DFT results

G₀W₀@PBEsol predicts that cubic Mn2CoPd [No. 225] has a G0W0/PBEsol hot-electron lifetime at 2 eV of 4.4 fs, an electron λ_inel (2 eV, G₀W₀ on PBEsol) of 1.6 nm, an electron λ_inel (5 eV, G₀W₀ on PBEsol) of 0.9 nm, a hole lifetime at 2 eV (G0W0 on PBEsol) of 2.8 fs, a PBEsol+G₀W₀ inelastic mean free path (IMFP) of 2 eV holes of 0.7 nm and a majority-to-minority electron IMFP ratio λ↑/λ↓ at 2 eV from G₀W₀ with a PBEsol starting point of 12.4.
r²SCAN, with independent particles predicts that tetragonal MgHfPt2Sb2 [No. 122] has a thin-film extinction coefficient (k) at λ = 365 nm of 2.24 and a refractive index n of the film at 365 nm of 3.52.